Bi₂SbSe₄ (space group Imma) by optB86b-vdW (remark: doubtful: it includes the strain energy of another functional's geometry) -> heat of formation -0.3 eV/atom
In₅N₂As₃ (space group R3m) by PET-OMat-S (machine-learned potential) -> heat of formation 0.1 eV/atom
HfNi₄Zn₂Ge (hafnium nickel zinc germanide) (space group P4/mmm) by HSE06 -> heat of formation -0.3 eV/atom
Ti₂PdNiSi₄ (titanium palladium nickel silicide) (space group Pm) by optB88-vdW (remark: doubtful: it includes the strain energy of another functional's geometry) -> heat of formation -0.4 eV/atom
ordered Sr₀.₅Ca₀.₅PbTe₂ (space group Imma) by LDA (remark: doubtful: it includes the strain energy of another functional's geometry) -> heat of formation -1.1 eV/atom
MoTlOCl₄ (space group C2) by r²SCAN (remark: doubtful: it includes the strain energy of another functional's geometry) -> heat of formation -1.4 eV/atom
PtPdGeSi (space group P4mm) by HSE06 -> heat of formation -0.6 eV/atom
ZrAgZn2 (space group Fm-3m) by r²SCAN -> heat of formation -0.2 eV/atom
ZnCu2Al3 (space group P4/mmm) by SevenNet-0 (machine-learned potential) (remark: doubtful: it relaxed to a cell whose proportions differ from the given one's by over 8%) -> heat of formation -0.1 eV/atom
BiNiO₃ (bismuth nickel oxide) (space group Pm3̄m) by r²SCAN -> heat of formation -1.0 eV/atom
CsRbCa2P2 (space group P4mm) by PET-OMat-S (machine-learned potential) -> heat of formation -0.8 eV/atom
UCo4In (space group F-43m) by GGA-PBEsol -> heat of formation -0.1 eV/atom
intermetallic CoAu₄Cu₅ (space group P3m1) by LAK (remark: doubtful: it includes the strain energy of another functional's geometry) -> heat of formation 0.2 eV/atom
HgMg2Te3 (space group Imm2) by AM05 -> heat of formation -0.6 eV/atom
Rb2PbBr2I2 (space group I4/mmm) by PET-OMAD-S (machine-learned potential) -> heat of formation -1.4 eV/atom
Ag2Pd2SbAs (space group P4mm) by SevenNet-l3i5 (machine-learned potential) -> heat of formation -0.2 eV/atom
Cu₃Al₂InSe₆ (copper aluminum indium selenide) (space group C2) by LDA (remark: doubtful: it includes the strain energy of another functional's geometry) -> heat of formation -0.4 eV/atom
Mn₂AgSnSe₄ (manganese silver tin selenide) (space group I4̄2m) by r²SCAN -> heat of formation -0.6 eV/atom
Mo₂WSnS₈ (molybdenum tungsten tin sulfide) (space group Amm2) by HSE06+D3(BJ) (remark: doubtful: it includes the strain energy of another functional's geometry) -> heat of formation -0.5 eV/atom
Ga4Al3P4As3 (space group Imm2) by GGA-PBEsol -> heat of formation -0.4 eV/atom
ordered Ba₀.₂₅Ca₀.₇₅O (space group Cmmm) by SevenNet-0 (machine-learned potential) -> heat of formation -2.8 eV/atom
InB₂NAs₂ (space group P3m1) by HSE06 (remark: doubtful: it includes the strain energy of another functional's geometry) -> heat of formation 0.2 eV/atom
CdAsP (space group I2₁2₁2₁) by HSE06 (remark: doubtful: it includes the strain energy of another functional's geometry) -> heat of formation -0.1 eV/atom
HfTi₂C₂ (hafnium titanium carbide) (space group P6₃/mmc) by GGA-PBEsol -> heat of formation -0.8 eV/atom